DFT results

When ZrPt₃Si₄ (No. 6) is calculated with LDA, the density of states within about 0.4 eV of the Fermi level is 0.472 states/eV per atom.
When WTi₃O₈ (No. 21) is calculated with revPBE (remark: doubtful), the density of states within about 0.4 eV of the Fermi level is 0.496 states/eV per atom and the spin polarisation near the Fermi level is 41.89 %.
When substitutional zinc on the iron site in Fe₂O₃ (No. 167) (site fraction 1/16) is calculated with PBEsol, the density of states within about 0.4 eV of the Fermi level is 0.705 states/eV per atom, the spin polarisation near the Fermi level is -77.82 %, the net spin moment of the cell is 16 μB and the largest spin moment on one atom is 1.020 μB.
When WMoTe₄ (No. 31) is calculated with r2SCAN, the density of states within about 0.4 eV of the Fermi level is 0.281 states/eV per atom.
When substitutional bismuth on the tellurium site (site 2 of 3) in Pd₅NiTe₆ (No. 164) (16.7% Bi-doped) is calculated with PBE, the density of states within about 0.4 eV of the Fermi level is 0.554 states/eV per atom.
We ran PBEsol on Co₂Ni₂CuPd₃ (No. 25) and found that its density of states within about 0.4 eV of the Fermi level is 1.177 states/eV per atom, its spin polarisation near the Fermi level is -62.09 % and its largest spin moment on one atom is 1.846 μB.
We ran PBE on the neutral tantalum self-interstitial in Ta₂AsP (No. 44) (36-site supercell) and found that its density of states within about 0.4 eV of the Fermi level is 0.305 states/eV per atom.
When ThCr2Si2-type LaCo2P2 (I4/mmm) is calculated with LDA, the density of states within about 0.4 eV of the Fermi level is 0.797 states/eV per atom.
When a neutral Ti-on-Hf antisite in HfZrTiN3 (P3m1) (24-atom cell) is calculated with optB88-vdW, the density of states within about 0.4 eV of the Fermi level is 0.380 states/eV per atom.
When a neutral missing phosphorus atom in Zr₆P₂O (No. 12) (27-site supercell) is calculated with LDA, the density of states within about 0.4 eV of the Fermi level is 0.743 states/eV per atom.
When a neutral niobium vacancy in Nb (No. 139) (+1.5% biaxial strain in the (001) plane, 32-atom supercell) is calculated with PBEsol (remark: doubtful), the density of states within about 0.4 eV of the Fermi level is 1.234 states/eV per atom.
We ran LDA on Ag₅AuIn₂ (No. 21) and found that its density of states within about 0.4 eV of the Fermi level is 0.286 states/eV per atom.
When a neutral missing tungsten atom in NbWSe₂S₂ (No. 156) (24-site supercell) is calculated with PBE+D3(BJ), the density of states within about 0.4 eV of the Fermi level is 0.657 states/eV per atom.
We ran PBEsol on substitutional arsenic on the sulfur site in CuGaSSe (No. 156) (25% As-doped) and found that its density of states within about 0.4 eV of the Fermi level is 0.193 states/eV per atom.
When substitutional tin on the niobium site in SbNbS₄ (No. 187) (site fraction 1/4) is calculated with PBE+D3(BJ), the density of states within about 0.4 eV of the Fermi level is 0.524 states/eV per atom.
When Nb₂CAl (No. 166) is calculated with r2SCAN, the density of states within about 0.4 eV of the Fermi level is 0.543 states/eV per atom.
We ran RPBE on antifluorite Ir₂P and found that its density of states within about 0.4 eV of the Fermi level is 0.335 states/eV per atom.
When NiAs (No. 36) is calculated with PBE, the density of states within about 0.4 eV of the Fermi level is 0.545 states/eV per atom.
When a neutral missing silver atom (next to 12 Ag) in Ag₃In (No. 164) (36-site supercell) is calculated with r2SCAN (remark: doubtful), the density of states within about 0.4 eV of the Fermi level is 0.278 states/eV per atom.
We ran PBEsol on TaWMo₂P₄ (No. 25) and found that its density of states within about 0.4 eV of the Fermi level is 0.371 states/eV per atom.
When a neutral missing gold atom (6-fold site) in Au₂S₃I (No. 166) (24-site supercell) is calculated with PBE (remark: doubtful), the density of states within about 0.4 eV of the Fermi level is 0.289 states/eV per atom.
We ran PW91 on substitutional selenium on the nitrogen site in Ta₂N (No. 164) (site fraction 1/9) and found that its density of states within about 0.4 eV of the Fermi level is 0.448 states/eV per atom.
When substitutional germanium on the silicon site (site 4 of 4) in TiTaSi₄ (No. 38) (5% Ge-doped) is calculated with PBEsol, the density of states within about 0.4 eV of the Fermi level is 0.424 states/eV per atom.
When W2B (I4/mcm) is calculated with rev-vdW-DF2, the density of states within about 0.4 eV of the Fermi level is 0.550 states/eV per atom.